{"formula": "nickel monosilicide", "sg": "No. 62", "case": "iron-on-silicon substitution (FeSi)", "xc": "r²SCAN", "remark": "not checked against measurements", "formation energy relative to that of Fe's most stable site (extreme Ni-rich limit, where a native defect costs no energy) [eV]": 0.00, "formation energy relative to that of Fe's most stable site (extreme Si-rich limit, where a native defect costs no energy) [eV]": 3.93, "formation energy relative to that of Fe's most stable site (chemical potentials midway between their two extremes) [eV]": 1.82}